DFT results

Formula, Space group, System, Theory, Remark, Result
gas-phase dissociative electron attachment e⁻ + Zr(NH2)2(NMe2)2 → Zr(NH2)2(NMe2)⁻ + NMe2, -, -, ωB97M-V//ωB97X-D3(BJ), not checked against measurements, thermochemical threshold energy at 0 K 3.63 eV
SiFCH3 on W(110), -, -, optB88-vdW//rev-vdW-DF2, the same calculation in rev-vdW-DF2 missed its lab check, "formation energy (against CH4(g), SiH4(g), HF(g) and H2(g)) -2.22 eV"
isolated slab with 6 metal-atom layers built from bulk P21/c HfO2 in the (-111) orientation, -, "bare, doped with 1 Zr for Hf per 44 Å² cell, dopants in the middle layers", LDA on r2SCAN+rVV10 geometries, not checked against measurements, solution energy (taking up monoclinic ZrO2 and giving off monoclinic HfO2) -0.010 eV per Zr; magnitude of the change on doping in the vacuum-level step 0.03 eV
2H-AlN, -, "vacancy–B defect pair (VN–BAl), q = -1", r2SCAN, -, "Bader charge of N (mean over 2 atoms 2.9 Å from the defect's centre, the lower in value of 2 sorts there) -2.40 e; Bader charge of N (one atom 2.9 Å from the defect's centre, the higher in value of 2 sorts there) -2.32 e; Bader charge of N (one atom 3.1 Å from the defect's centre) -2.40 e; Bader charge of N (one atom 3.2 Å from the defect's centre) -2.40 e; Bader charge of Al (one atom 3.5 Å from the defect's centre) 2.40 e; Bader charge of N (mean over 2 atoms 3.6 Å from the defect's centre) -2.39 e"
single gas-phase pair of neutral Li atoms, -, "lowest electronic state found, relative to the separated-atom limit", scalar-relativistic PBE0, not checked against measurements, interaction energy (1.2 Å apart) 3.959 eV; interaction energy (1.3 Å apart) 3.154 eV; interaction energy (1.4 Å apart) 2.436 eV; interaction energy (1.5 Å apart) 1.814 eV; interaction energy (1.6 Å apart) 1.275 eV; interaction energy (1.8 Å apart) 0.421 eV
amorphous Al2O3 film with Ru(0001) top and bottom electrodes, -, -, r2SCAN, one small model of the interface, number of Bader electrons gained by the electrode per interface area 0.13 per nm²
Cu, No. 225, "S interstitial defect (S_i), most favorable position, S 6-fold coordinated by Cu", r2SCAN, -, vibrational energy ħω of S in the fixed host (lowest of three modes) 41 meV; vibrational energy ħω of S in the fixed host (middle of three modes) 45 meV; vibrational energy ħω of S in the fixed host (highest of three modes) 45 meV
aqueous equilibrium [NbF6]⁻ + F⁻ ⇌ [NbF7]²⁻, -, -, PBE0-D3(BJ)/SMD//B3LYP-D4 with no outer waters, the same calculation in ωB97M-V/SMD missed its lab check; the method's mean absolute error on like measurements is 8.8 log units, log10 of the binding constant at 25 °C 6.6